Simulation summary

Task: estimate the r2SCAN result for Fe1 Rh4 [I4/m, no. 87] (remark: not the ground state).
Answer: theoretical energy gap 0.0 eV

Task: estimate the r2SCANh result for In2Al3As2Sb3 [R3m] (-3% biaxial strain in the (0001) plane).
Answer: theoretical energy gap 1.2 eV

Q: What does PBEsol give for MgRh2In [Fm-3m] (on the lattice of MgNi2In)?
A: The theoretical energy gap is 0.0 eV.

Q: What does PBE0-1/3 give for Ba2 Ho1 O6 Sb1 [Fm3̄m, no. 225] (under biaxial strain of -3% in the (001) plane) (remark: not the ground state)?
A: The theoretical energy gap is 7.5 eV.

Q: What does HSE06 give for B1 Ni1 Ti1 [Cmcm, no. 63]?
A: The theoretical energy gap is 0.0 eV.

Task: estimate the PBEsol result for In1 O3 Sc1 [Pmn2₁, no. 31].
Answer: theoretical energy gap 2.3 eV

Q: What does HSE06 give for Hf1 Pd1 Si1 [Pnma, no. 62]?
A: The theoretical energy gap is 0.0 eV.

Task: estimate the mBEEF result for Mo2 Si1 [I4/mcm, no. 140] (shear strain of +1.8% between the [100] and [001] directions).
Answer: theoretical energy gap 0.0 eV

Task: estimate the HSE06+D3 result for Br2 H5 N1 [Imm2, no. 44].
Answer: theoretical energy gap 5.7 eV

Q: What does SCAN give for Cu2 Pd1 Ti1 [Pmmn, no. 59] (in the TiPdAu₂ lattice)?
A: The theoretical energy gap is 0.0 eV.

Q: What does GFN1-xTB (tight binding) give for GeSi8C [R3m] (+1% biaxial strain in the (10-10) plane) (remark: doubtful: so small a gap may close between the k-points)?
A: The theoretical energy gap is 0.0 eV.

Task: estimate the OFR2 result for Al2 Cu1 Pt3 [P3m1, no. 156] (in the Ag₃CuAl₂ lattice).
Answer: theoretical energy gap 0.0 eV

Q: What does TPSS give for Ag1 B1 Ge1 O4 [I4̄, no. 82]?
A: The theoretical energy gap is 1.7 eV.

Task: estimate the DD-RSH-CAM result for Ge1 Li2 Se3 [Imm2, no. 44].
Answer: theoretical energy gap 2.2 eV

Task: estimate the PBEsol result for Hf6PtAl2 [P-62m].
Answer: theoretical energy gap 0.0 eV

Q: What does LAK give for Ni1 Ru2 Y3 [P4/mmm, no. 123] ((110) biaxial strain, ε_∥ = +2%, ε_⊥ = 0)?
A: The theoretical energy gap is 0.0 eV.

Q: What does HSE06 give for Ba2ReH7 [Cm] (+1.6% biaxial strain in the (001) plane, other dimensions held)?
A: The theoretical energy gap is 2.5 eV.

Q: What does WC give for Ba2Sb [I4/mmm]?
A: The theoretical energy gap is 0.0 eV.

Task: estimate the evGW0@r2SCAN result for As4 Ga4 In1 P1 [R3m, no. 160] (external pressure of 2 GPa).
Answer: theoretical energy gap 1.3 eV

Q: What does M11 give for Ag1 In1 S1 Se1 [Cc, no. 9]?
A: The theoretical energy gap is 5.7 eV.

Task: estimate the PBEsol0 result for Cd1 Mg4 Se1 Te4 [I4/mmm, no. 139] (external pressure of 4 GPa).
Answer: theoretical energy gap 1.4 eV

Task: estimate the vdW-DF2 result for Cd1 Cl6 Na2 Sn1 [R3, no. 146].
Answer: theoretical energy gap 2.8 eV

Task: estimate the PBEsol+D3 result for MgS [R3m].
Answer: theoretical energy gap 3.3 eV

Q: What does LDA give for Hf1 Ni2 Sc3 [Fmm2, no. 42]?
A: The theoretical energy gap is 0.0 eV.